Simulation summary

## scandium polonide (P63/mmc)
rev-vdW-DF2 results
remark: doubtful
mean Fermi velocity ⟨v_F⟩: 2.694 10⁵ m/s

## Pd4Ni2Ge3 (Amm2), ε_biax = +1% in the (001) plane
r²SCAN results
lattice parameter along the a axis: 3.202 angstrom
b-axis lattice constant: 11.97 angstrom
unit cell dimension c: 6.661 angstrom
density ρ: 9.895 g/cm³
nearest-neighbor distance averaged over all atoms: 2.459 angstrom
shortest bond length from Ni to its first coordination sphere: 2.551 angstrom

## MoNbAs3 (C2/m), -2.4% biaxial strain in the (100) plane
r2SCAN+D3(BJ)-ATM results
average DOS within approximately ±0.2 eV of the Fermi level: 0.463 states/eV per atom

## hexagonal zinc telluride (P63mc), ε_biax = +3% in the (11-20) plane
AM05 results
reciprocal of the direction-averaged inverse hole effective mass: 0.186 m_e
experimental value: unstrained ZnTe (phase not stated): hole mass 0.6 m_e (weighted average)

## ZnPb2S3 (Amm2)
SevenNet-0 (machine-learned potential) results
frequency of the lowest Γ-point optical mode (negative values denote imaginary frequencies): -157.9 cm-1

## V2CdO4 (Cmcm)
LDA results
remark: not the ground state
magnetic moment per atom: 0.09 μ_B/atom

## ZrIrAs (P4/nmm)
PET-OMat-S (machine-learned potential) results
formation energy per atom: -0.56 eV per atom

## Ta7Cu6 (R-3m)
ADP (force field) results
remark: without LO-TO splitting
top zone-centre optical mode: 295 cm-1

## InFe4Ti3 (P4/mmm)
r²SCAN results
density ρ: 7.572 g/cm³
nearest-neighbor distance averaged over all atoms: 2.535 angstrom
lattice parameter along the a axis: 2.966 angstrom
unit cell dimension c: 12.01 angstrom
mean distance between the indium site and the 14 closest atoms: 2.834 angstrom

## AgLaCaS2Se (Cmcm)
MACE-MPA-0 (machine-learned potential) results
frequency of the lowest Γ-point optical mode (negative values denote imaginary frequencies): 43.28 cm-1

## Ga2Co2S5 (P63/mmc)
PET-OMat-S (machine-learned potential) results
remark: doubtful: it includes the strain energy of another functional's geometry
formation energy per atom: -0.48 eV per atom

## C11H17NS3 (P1)
rVV10 results
remark: doubtful
reciprocal of the direction-averaged inverse hole effective mass: 4.642 m_e

## SnAuZr (Pnma)
r²SCAN results
lattice parameter along the a axis: 6.746 angstrom
b-axis lattice constant: 4.526 angstrom
unit cell dimension c: 8.154 angstrom
density ρ: 10.86 g/cm³
nearest-neighbor distance averaged over all atoms: 2.807 angstrom

## Sc2Y2Ge2N (I4/mmm)
r²SCAN results
average DOS within approximately ±0.2 eV of the Fermi level: 0.789 states/eV per atom

## Al5CoRu5Nb (I-4m2)
r²SCAN results
elastic tensor component C33: 379.1 GPa
elastic tensor component C44: 118.0 GPa
Poisson's ratio ν_H in the Hill approximation: 0.272
longitudinal sound speed in the polycrystalline material: 6.835 km s⁻¹
polycrystalline transverse sound velocity: 3.828 km s⁻¹
θ_D from elastic constants: 533.8 K

## Gd4Rb3CsS8 (R-3m), keeping the CsRb3Gd4Se8 lattice
HSE06 results
elastic tensor component C44: 12.67 GPa
highest spin moment of any atom: 7.026 μ_B
Poisson's ratio ν_H in the Hill approximation: 0.198
longitudinal sound speed in the polycrystalline material: 3.491 km s⁻¹
polycrystalline transverse sound velocity: 2.143 km s⁻¹
θ_D from elastic constants: 221.7 K